Within MVS, RbNbO3 (space group R3m) (remark: doubtful) is found to have a hole eff. mass (directional harmonic avg.) of 1.749 m_e.